Simulation summary

c-boron phosphide, Ge substituting for B (Ge_B), q = +1
functional: r2SCAN meta-GGA
on-site force constant of Ge (in any direction): 23.3 eV/Å²

4H-silicon carbide, Ge substituting for C (Ge_C), 4H polytype, hexagonal carbon site, q = +2, 2 unpaired spins
functional: DFT (PBEsol)
remark: its small supercell probably lowers the symmetry; rough, as its electronic state depends on the k-points; the force constants are rough; sensitive to a small gap between the defect's levels
on-site force constant of Ge (softest direction): 15.0 eV/Å²
on-site force constant of Ge (intermediate direction): 16.3 eV/Å²
on-site force constant of Ge (stiffest direction): 22.1 eV/Å²